amorphous In-Ga oxide (In:Ga = 2:1), O atom (bonded to 4 In; 3.16 Å from the defect) at interstitial H (charge -1; as H on metal; nearest metals In at 2.0 Å, In at 2.0 Å, Ga at 3.0 Å, Ga at 3.2 Å and In at 3.5 Å) / LAK on r2SCAN geometries (remark: such values missed their lab check; a learned potential made the glass; usually not the lowest form at this charge; includes a lasting rearrangement of the glass) / nuclear quadrupole coupling constant C_Q of ¹⁷O: 1.96 MHz
HfO2:Ca,W (3.12 and 3.12 cat%, respectively) in the monoclinic P21/c phase, σ = 0, single SQS configuration, Hf30CaWO64 / DFT (LDA) (remark: not checked against measurements) / orientationally averaged ε∞: 5.06
(100) surface of Si0.5Ge0.5 whose dimers each carry OH on silicon and H on germanium, on alternate sides of the row, etch step (*Ge)2(*GeH)Si(OH) + H2O(g) → (*Ge)2Si(OH)2 + *GeH2 (H2O breaking the Si-Ge dimer bond), fourfold-coordinated Si, initially 1.66 Å from O and 2.39/2.39/2.46 Å from its Ge neighbors, 2.46 Å bond dissociates, 1.22 nm² simulation cell / r2SCAN+rVV10 (remark: one random arrangement of the alloy) / Si-O distance at the transition state (a bond that the reaction forms): 1.88 Å / Ge-H distance at the transition state (a bond that the reaction forms): 2.34 Å / scissile O–H bond length in the transition structure: 0.99 Å / scissile Si–Ge bond length in the transition structure: 3.13 Å
amorphous Ga2O3, Ga atom (with a share of the trapped electrons; neighbours O at 1.89, 1.90 and 1.93 Å; nearest metal Ga at 2.52 Å; 4.05 Å from the defect) at an O vacancy holding one H (charge -1; as H on metal; the missing O was bonded to 3 Ga; nearest metals Ga at 2.0 Å, Ga at 2.0 Å, Ga at 2.6 Å, Ga at 2.7 Å and Ga at 3.0 Å) / DFT-r2SCAN (remark: a learned potential made the glass; metals trap two of the electrons) / additional s electron count in the atom's sphere compared with its defect-free value: 0.10
indium gallium oxide (amorphous, 3 In per 1 Ga), O atom (bonded to 4 In; 3.24 Å from the defect) at an O vacancy holding one H (charge -1; as H on metal; the missing O was bonded to 4 In; nearest metals In at 2.0 Å, In at 2.3 Å, In at 2.3 Å, In at 2.3 Å and In at 3.6 Å) / DFT-r2SCAN (remark: not checked against measurements; a learned potential made the glass; it may ionize in a larger cell; metals trap two of the electrons, and in HSE06 such forms are almost never as stable as charge +1; without the cell's charged background, about 0.2 eV higher per unit of positive charge; with the core hole its sign may differ) / O 1s binding energy shift without final-state effects, relative to the O average in the defect-free film: -0.19 eV / O 1s binding energy shift without final-state effects, relative to the same atom in the absence of the defect: 0.06 eV
interstitial Ti in amorphous Si2N2O, EF − E_VBM = Eg/2 / HSE06 on r2SCAN geometries (remark: not checked against measurements; a learned potential made the glass; the guest binds to a flaw of the glass in some cells) / ground-state charge state: 1 e
reaction CoCp(CO)2* → Co(CO)2* + (Cp)* on Co/Si-terminated CoSi(100) precovered with 5.1 CH3 per nm², periodic surface cell of 1.56 square nanometres / harmonic transition-state theory on RPBE//rev-vdW-DF2 (remark: DFT didn't follow the whole path; may be too fast, as any rise to the separated fragments isn't counted) / log10 of the unblocked reaction probability per gas-surface encounter at 300 °C (no blocking by the layer): -18.0
4H-silicon carbide (space group P63mc, hexagonal), silicon-on-carbon antisite neighboring substitutional titanium on the silicon site (Si(C)–Ti(Si)), 4H polytype, charge -1, spin 1/2, on the quasi-cubic site of C and the quasi-cubic site of Si, about Cs symmetry, nucleus: Si with 4 C at 1.83 to 1.95 Å and 1 Ti at 2.64 Å, 2.64 Å from the atom with the most spin, mean of 2 alike / PBEsol on HSE06 geometries (remark: rough, as it's sensitive to the k-mesh; the isotropic part lacks core polarization) / Si-29 contact hyperfine constant: -20.7 MHz / anisotropic ²⁹Si hyperfine constant b (A∥ = a + 2b): -0.44 MHz
monoclinic ZrO2 (space group P21/c), Ca on Zr's site next to Cl on O's site, charge -2, spin 1/2, on the O site with 3 Zr at a mean 2.09 Å, about C1 symmetry, nucleus: Zr with 7 O at 2.07 to 2.29 Å, 3.11 Å from the atom with the most spin / PBEsol on HSE06 geometries (remark: hardly checked against measurements for such a metal; the orbital term is left out, and may be large; the isotropic part lacks core polarization) / ⁹¹Zr anisotropic hyperfine coupling constant b (A∥ = a + 2b): -7.31 MHz
bare Pt(111), C atom (in C9H15Pt; bonded to 3 C and Pt) of the adsorbed product of the step Pt(MeCp)Me3 → C9H15Pt* + H* (Pt(MeCp)Me3 dissociates at a C-H bond of the ring's methyl), coverage 0.94 per nm² / r2SCAN ΔSCF on r2SCAN+rVV10 geometries (remark: not checked against measurements; the program warned about the relaxation's electronic state; the product may have lower forms) / core-level C 1s binding-energy shift (relative to C bonded to 3 C and Pt in gaseous Pt(MeCp)Me3, after adding the adsorbate-free surface's work function): -0.15 eV / initial-state part of the C 1s shift (relative to C bonded to 3 C and Pt in gaseous Pt(MeCp)Me3, after adding the adsorbate-free surface's work function): 2.50 eV / final-state (screening) part of the C 1s shift (relative to C bonded to 3 C and Pt in gaseous Pt(MeCp)Me3, after adding the adsorbate-free surface's work function): -2.65 eV
Rh(CH3C(O)CHC(CH2)O)(acac)2 adsorbed on Rh(100), acac: acetylacetonate / RPBE//rev-vdW-DF2 (remark: the same calculation in rev-vdW-DF2 missed its lab check) / ΔE_form (ref. Rh(s), CH4(g), H2O(g), H2(g)): 20.29 eV
gallium zinc oxide (amorphous, 1 Ga per 5 Zn), O atom (bonded to 1 Ga and 3 Zn; 3.74 Å from the defect) at an O vacancy holding two H (charge 0; as two H on metals; the missing O was bonded to 1 Ga and 3 Zn; nearest metals Ga at 1.8 Å, Zn at 2.0 Å, Zn at 2.7 Å, Zn at 2.8 Å and Zn at 3.1 Å) / LAK on r2SCAN geometries (remark: such values missed their lab check; a learned potential made the glass) / nuclear quadrupole coupling constant C_Q of ¹⁷O: 2.25 MHz
Si(111), with one H on each top Si atom, after 7.8 exchanges per nm² of H for Br, one impact of a neutral 25 eV Ar atom, incident along the normal, aimed at a point 0.1 Å from the highest Si atom, on a line that passes 0.10 Å from Br 2.2 Å above the top and 0.10 Å from Si at the top, slab at 0 K, depths below the host's highest atom, negative above it / r2SCAN molecular dynamics (remark: one trajectory, not a mean) / nearest-neighbor distance of the projectile at t = 48.1 fs: 3.34 Å
cubic dysprosium oxide, substitutional vanadium on the dysprosium site, substitutional on Wyckoff letter d (multiplicity 24), surrounded by 6 oxygen atoms averaging 2.28 Å away / DFT-HSE06 (remark: this method missed its lab check) / highest thermodynamically stable charge state: 2 e / lowest stable defect charge state: -1 e
amorphous indium gallium zinc oxide with an atomic ratio of In:Ga:Zn = 1:2:1, Ga atom (bonded to 4 O; 3.23 Å from the defect) at an O vacancy (charge +2; the missing O was bonded to 1 In and 2 Ga; nearest metals Ga at 2.0 Å, In at 2.4 Å, Ga at 3.0 Å, Ga at 3.1 Å and Ga at 3.2 Å) / DFT-r2SCAN (remark: such values missed their lab check; a learned potential made the glass) / quadrupole interaction constant C_Q of the ⁷¹Ga nucleus: 13.2 MHz / quadrupolar asymmetry parameter ηQ: 0.81
a-La2Hf2O7, reaction La-O + HF → La-F + H-O of one molecule with one La-O bond, at one 2.4 Å bond picked as typical, with the attacked La bonded to 7 O, and the leaving O to 1 Hf and 2 La at angles of 100° and 106° to the bond, before the molecule comes / r2SCAN+rVV10 (remark: a learned potential made the glass) / net charge on the attacked La by Bader partitioning: 2.13 e / Bader effective charge of the departing O atom: -1.30 e
fluorinated wurtzite ZnO (10-10) surface with an F coverage of 11.9 nm⁻², ligand transfer F* + CH3OH → OCH3* + HF, which hands OCH3 to a top Zn atom (originally bonded to 4 F and 1 O), in-plane supercell area: 1.34 nm2 / transition-state theory on rev-vdW-DF2//r2SCAN+rVV10 (remark: r2SCAN+rVV10 missed its lab check on barriers; a higher saddle may lie on the way; the products lie above the transition state; the surface is metastable, as it has a lower form) / log10 of the rate per empty site in s⁻¹ for gas-phase reactant at 1 Torr crossing the barrier at 250 °C: 4.6 / log10 of the rate per empty site in s⁻¹ for gas-phase reactant at 1 Torr crossing the barrier at 350 °C: 4.2 / lg(k/s⁻¹) at 150 °C, reactant already adsorbed: 8.8 / lg(k/s⁻¹) at 250 °C, reactant already adsorbed: 9.7 / lg(k/s⁻¹) at 350 °C, reactant already adsorbed: 10.4
α-Al2O3 (space group R-3c), Ca on Al's site next to a vacancy of O, charge +1 / DFT-r2SCAN (remark: such values missed their lab check) / O 1s initial-state CLS (binding-energy scale, perfect-crystal reference) of one atom at a distance of 2.8 Å from the defect centre: 0.67 eV / O 1s initial-state CLS (binding-energy scale, perfect-crystal reference) of one atom at a distance of 3.0 Å from the defect centre: 0.70 eV / initial-state O 1s core-level binding-energy shift relative to the perfect crystal (single atom 3.1 Å from the defect center, lower value of the 2 inequivalent sites at that distance): -0.46 eV / mean O 1s BE shift vs. defect-free bulk in the initial-state approximation (2 atoms 3.1 Å from the defect centre, higher-valued of 2 groups at this distance): 1.00 eV / O 1s initial-state CLS (binding-energy scale, perfect-crystal reference) of one atom at a distance of 4.3 Å from the defect centre: 0.80 eV
reaction Si(CH3)2(OC(CF3)(CHC(CF3)(O)))* → hfac* + Si(CH3)2* on Cu(111), hfac: hexafluoroacetylacetonate / harmonic transition-state theory on optB88-vdW//rev-vdW-DF2 (remark: the same calculation in rev-vdW-DF2 missed its lab check on barriers) / log10 of the forward rate constant in s⁻¹ at 200 °C: 8.4 / log10 of the forward rate constant in s⁻¹ at 300 °C: 9.7 / log10 of the forward rate constant in s⁻¹ at 400 °C: 10.6 / common logarithm of the rate constant of the back reaction in s⁻¹ per site, at 300 °C and unit coverages: 13.1
H2* → 2 H* on Ru(10-15) with 1.8 nm⁻² of preadsorbed 2,4-dimethylpentadienyl, 1.69 nm² cell, dmpd: 2,4-dimethylpentadienyl / RPBE//rev-vdW-DF2 / reverse activation energy relative to the separately adsorbed products: 0.85 eV
AlGaSb2 (space group P-4m2, tetragonal), substitutional phosphorus on the gallium site (P(Ga)), alloy with an ordered atomic arrangement / DFT-HSE06 (remark: spin-orbit coupling matters here, and is left out) / (0/+) donor level above the valence band: 0.60 eV / (0/+) donor level below the conduction band: 0.49 eV
initially bare Al(100), then modified (added Cl: 0.8 per nm²), recoil ejection of Cl from the surface, kick along the outward normal to the Cl atom, which has 2 Cl-Al bonds to the surface and is outermost, 1.27 nm² cell at 0 K / r2SCAN+rVV10 on r2SCAN geometries (remark: the same calculation in r2SCAN missed its lab check on differences between elements' cohesive energies) / ΔE for removal of neutral Cl to infinity (all atoms frozen): 3.54 eV
Er-doped anatase TiO2 with 1 Er on the Ti sublattice and 1 H at interstitial sites per 16 f.u., lowest-energy configuration found, zero stress, space group Pm, axes of the ideal anatase cell with a ≤ b / r2SCAN+rVV10 (remark: not checked against measurements; includes local shifts around the defects) / mean polar displacement Δ_Ti along a: 0.000 Å / mean Ti polar displacement along the b axis: 0.006 Å / mean Ti polar displacement along the c axis: 0.004 Å / polarization estimated from nominal ionic charges: 0.2 μC/cm2
gaseous Ni(dmae)2, name: bis(2-dimethylaminoethoxo)nickel / PBE0-D3(BJ)//ωB97X-D3(BJ) (remark: not checked against measurements) / vertical IE: 6.36 eV / adiabatic ionization potential: 6.14 eV / EA (adiabatic): 0.12 eV / VDE of the anion: 0.44 eV